We ran r2SCAN+rVV10 on a surface N atom (bonded to 2 Si, and to In of the adsorbate; level with the adsorbate-free surface's top heavy atom; one of 2 alike) beside reacted InMe3 (split into CH3In (on N) and 2 × CH3 (on Si)) on bare (10-10)-oriented β-Si3N4 surface (coverage 0.76 per nm²) (remark: other products may be lower) and found that its bond distance R(N–Si) is 1.69 Å and its d(N–In_ads) is 2.09 Å.